First-principles data

formula, symmetry, system, theory, remark, result
AlTi, "P4/mmm, No. 123", "substrate-free layer, 1.39 nm thick, parallel to the (111) plane, indices of the four-atom cell, 6 atomic layers, 300 K, current along [11-2]", PBEsol on rescaled r2SCAN geometries, not checked against measurements; a lower magnetic state may have been missed, ballistic conductance per unit width 8.58 G₀/nm; Sharvin conductance per unit area 0.482 ×10¹⁵ S/m²; bulk-normalized ballistic conductance per area 0.573; σ/σ_bulk (same constant τ) 0.359; percentage of ballistic conductance carried by majority-spin electrons 55 %
TiSi2, "Cmcm, No. 63", "substrate-free layer, 4.28 nm thick, parallel to the (010) plane, 31 atomic layers, both faces Si-terminated and cut 1.99 Å above the next Ti layer, 300 K, current along [100]", r²SCAN, not checked against measurements, ballistic conductance per unit width 20.6 G₀/nm; Sharvin conductance per unit area 0.372 ×10¹⁵ S/m²; bulk-normalized ballistic conductance per area 1.03; σ/σ_bulk (same constant τ) 0.951
Al3Pt2, "P-3m1, No. 164", "substrate-free layer, 2.08 nm thick, parallel to the (0001) plane, 20 atomic layers, both faces Al-terminated and cut 0.97 Å above the next Pt layer, 300 K, current along [1-100]", RPBE on rescaled r2SCAN geometries, not checked against measurements, ballistic conductance per width G/W at -0.2 eV relative to the Fermi level 13.9 G₀/nm; ballistic conductance per width G/W at -0.1 eV relative to the Fermi level 13.0 G₀/nm; ballistic conductance per width G/W at +0.1 eV relative to the Fermi level 11.4 G₀/nm; ballistic conductance per width G/W at +0.2 eV relative to the Fermi level 10.8 G₀/nm
Rh, "Fm-3m, No. 225", "substrate-free layer, 2.96 nm thick, parallel to the (110) plane, 22 atomic layers, 300 K, current along [1-10]", PBEsol on rescaled r2SCAN geometries, not checked against measurements; functionals differ widely on its moments, ballistic conductance per unit width 66.9 G₀/nm; Sharvin conductance per unit area 1.76 ×10¹⁵ S/m²; bulk-normalized ballistic conductance per area 0.758; σ/σ_bulk (same constant τ) 0.613
Os, "P63/mmc, No. 194", "substrate-free layer, 0.65 nm thick, parallel to the (0001) plane, 3 atomic layers, with 7.7 O atoms/nm² adsorbed in an ordered layer on the top face, 300 K, current along [1-100]", PBEsol + non-self-consistent spin-orbit coupling on rescaled r2SCAN geometries, not checked against measurements, ballistic conductance per unit width 8.85 G₀/nm; Sharvin conductance per unit area 1.06 ×10¹⁵ S/m²; bulk-normalized ballistic conductance per area 0.972; σ/σ_bulk (same constant τ) 0.670; ballistic conductance normalised by that of the bare film for the same transport direction 0.730
ZrSi2, "Cmcm, No. 63", "substrate-free layer, 1.83 nm thick, parallel to the (001) plane, 10 atomic layers, 300 K, current along [1-10]", PBEsol on rescaled r2SCAN geometries, not checked against measurements, ballistic conductance per unit width 4.31 G₀/nm; Sharvin conductance per unit area 0.184 ×10¹⁵ S/m²; bulk-normalized ballistic conductance per area 0.760; σ/σ_bulk (same constant τ) 0.425
Al2Pt, "Fm-3m, No. 225", "substrate-free layer, 0.49 nm thick, parallel to the (100) plane, 3 atomic layers, both faces Al-terminated, 300 K, current along [011]", PBEsol on rescaled r2SCAN geometries, not checked against measurements, ballistic conductance per width G/W at -0.2 eV relative to the Fermi level 4.75 G₀/nm; ballistic conductance per width G/W at -0.1 eV relative to the Fermi level 4.74 G₀/nm; ballistic conductance per width G/W at +0.1 eV relative to the Fermi level 4.59 G₀/nm; ballistic conductance per width G/W at +0.2 eV relative to the Fermi level 4.70 G₀/nm
Pt, "Fm-3m, No. 225", "substrate-free layer, 1.13 nm thick, parallel to the (111) plane, 5 atomic layers, with 7.5 Cl atoms/nm² adsorbed in an ordered layer on the top face, 300 K, current along [1-21]", PBEsol + non-self-consistent spin-orbit coupling, not checked against measurements; the adsorbed atoms are so close that they probably repel and overlap, ballistic conductance per width G/W at -0.2 eV relative to the Fermi level 20.2 G₀/nm; ballistic conductance per width G/W at -0.1 eV relative to the Fermi level 20.9 G₀/nm; ballistic conductance per width G/W at +0.1 eV relative to the Fermi level 17.1 G₀/nm; ballistic conductance per width G/W at +0.2 eV relative to the Fermi level 16.0 G₀/nm